a single Mo adatom on Cu(100) with Ag in a quarter of its top layer by r2SCAN+rVV10 (remark: not checked against measurements; the search for paths was incomplete; the adatom is metastable, as it's lower once it enters or rearranges the surface; a saddle lies slightly off the traced path; the added element's arrangement is assumed) => hopping diffusion barrier in the easiest direction 0.401 eV, barrier for exchange with a surface atom 0.686 eV
lone Ru adatom on 3% biaxially compressed Ta(110) by DFT (PBEsol) (remark: not checked against measurements) => hopping diffusion barrier in the easiest direction 0.616 eV
single Cu atom adsorbed on Ag(111) by DFT (PBEsol) (remark: the same calculation in r2SCAN+rVV10 missed its lab check on barriers) => hopping diffusion barrier in the easiest direction 0.088 eV
single Mg adatom on the Mg(0001) surface by RPBE (remark: the same calculation in r2SCAN+rVV10 missed its lab check on barriers) => hopping diffusion barrier in the easiest direction 0.016 eV
single Mn atom adsorbed on Ir(111) by r2SCAN+rVV10 (remark: this method missed its lab check on barriers) => hopping diffusion barrier in the easiest direction 0.180 eV
one Ge adatom on Si(111):H (one H on each surface Si) by rev-vdW-DF2 (remark: the same calculation in r2SCAN+rVV10 missed its lab check on barriers; it has partly or wholly broken a bond of the surface) => hopping diffusion barrier in the easiest direction 0.999 eV
a single Ag adatom on one layer of pseudomorphic Ag on Mo(110) by DFT (PBEsol) (remark: not checked against measurements; the clean slab's structure differs between functionals; the added element's arrangement is assumed) => hopping diffusion barrier in the easiest direction 0.236 eV
single Cu adatom on fcc Co(111) by RPBE (remark: the same calculation in r2SCAN+rVV10 missed its lab check on barriers) => hopping diffusion barrier in the easiest direction 0.063 eV
single W adatom on a 1-ML pseudomorphic Ir overlayer on Ru(0001) by RPBE (remark: not checked against measurements; the added element's arrangement is assumed) => hopping diffusion barrier in the easiest direction 0.677 eV
a single Rh adatom on Rh(111) with Cu in a quarter of its top layer by RPBE (remark: not checked against measurements; the added element's arrangement is assumed) => hopping diffusion barrier in the easiest direction 0.365 eV
single Mo adatom on W(110) with 0.25 ML Mn substituted into the top layer by RPBE (remark: not checked against measurements; the added element's arrangement is assumed) => hopping diffusion barrier in the easiest direction 1.009 eV
Pt/graphene (single adatom) by r2SCAN+rVV10 (remark: this method missed its lab check on barriers) => hopping diffusion barrier in the easiest direction 0.176 eV